- HfZrGe2Si2 (space group #5): DFT-PBE mean bond length between the Zr site and its 10 nearest neighbours 2.872 angstrom